tetragonal In4PdTi3 (space group P4/mmm) by DFT (r2SCAN) -> mean atomic volume 19 Å³/atom